DFT results

With MS-B86bl, we obtain for GaRu$_{3}$ [P6$_{3}$/mmc] a calculated bandgap of 0.00 eV.

Calculations on the (001) surface of In$_{2}$PtSc [Cmcm] (d$_{slab}$ = 7.6 Å) with r2SCAN+SOC (remark: doubtful: it includes the strain energy of another functional's geometry) yield a surface energy σ of 1.29 J/m2.

Calculations on PbAtI [Cm] with r2SCAN+rVV10 yield a volumetric mass density of 6.925 g/cm^3, a ⟨d$_{NN}$⟩ of 3.262 Å, a unit-cell parameter a of 29.79 Å, a unit-cell edge length b of 4.584 Å, a lattice parameter c of 7.930 Å and a cell angle beta (conventional cell) of 105.4 deg.

Calculations on S substituting for O in Ru4Cu3O12 [Im-3] (1 in 24) with optPBE-vdW (remark: doubtful: it includes the strain energy of another functional's geometry) yield a substitution energy E$_{sub}$ of 2.57 eV.

Calculations on Mg3Ir2Ag [P4/mmm] with DFT (r2SCAN) yield a density of states within about 0.2 eV of the Fermi energy of 0.286 states/eV per atom.

Calculations on P at the S position (PS) (next to 2 Cr) in CrLaS$_{3}$ [Pnma] (on 1 of 24 sublattice sites) with hybrid DFT (HSE06) yield a calculated largest gap near E$_{F}$ of 0.455 eV, a calculated HOMO-LUMO energy gap ΔE$_{HL}$ of 0.455 eV, a total spin magnetic moment of the cell of 23 μ_B and a highest spin moment of any atom of 3.068 μ_B.

Calculations on GaSrN [P4/nmm] with DFT (PBEsol) yield a lowest optical phonon frequency at Γ (imaginary shown as negative) of 65.16 cm-1.

Calculations on B at the N position (BN) (site 1 of 6) in Zr$_{4}$Hf$_{3}$CN$_{6}$ [P1] (on 1 of 12 sublattice sites) with HISS yield a density of states within about 0.4 eV of the Fermi energy of 0.226 states/eV per atom.

Calculations on Ga substituting for Ni in Co2Pd3Ni [Cm] (1 in 6) with vdW-DF2 (remark: doubtful: it includes the strain energy of another functional's geometry) yield a substitution energy E$_{sub}$ of -0.85 eV.

With HSE12s, we obtain for a neutral vacancy on the Se sublattice (VSe) in a sheet of BiSeBr (cell size N$_{atoms}$ = 36) a calculated largest gap near E$_{F}$ of 1.312 eV and a calculated HOMO-LUMO energy gap ΔE$_{HL}$ of 1.312 eV.

With WC, we obtain for a neutral vacancy on the Cl sublattice (VCl) in a sheet of MoCu$_{2}$Cl$_{6}$ (cell size N$_{atoms}$ = 36) (remark: doubtful) an electron work function of 5.71 eV.

Calculations on orthorhombic Zn3SSeTe [Imm2] with HSE06@PBE yield a calculated bandgap of 1.99 eV.

Calculations on Sc at the W position (ScW) in ordered W$_{0.25}$Mo$_{0.75}$Se$_{2}$ [P$\bar{6}$m2] (on 1 of 4 sublattice sites) with r2SCAN+D3(BJ)-ATM (remark: doubtful: the cell isn't fully relaxed) yield a total spin magnetic moment of the cell of 0.251 μ_B and a highest spin moment of any atom of 0.046 μ_B.

Calculations on the (110) surface of HfZr2CN2 [I4/mmm] (9.1 Å film) with hybrid DFT (HSE06) yield a calculated bandgap of 0.00 eV.

With DFT-LDA, we obtain for a neutral Cu vacancy in Cu6SnO8 [Fm-3m] (30-atom cell, from the pure elements) (remark: doubtful: it includes the strain energy of another functional's geometry) a formation energy E$_{f}$ of 1.84 eV.

Calculations on P at the O position (PO) (site 3 of 4) in La$_{2}$Be$_{2}$O$_{5}$ [C2/c] (on 1 of 20 sublattice sites) with DD-r2SCANH yield a calculated HOMO-LUMO energy gap ΔE$_{HL}$ of 2.713 eV, a total spin magnetic moment of the cell of 1 μ_B and a highest spin moment of any atom of 0.375 μ_B.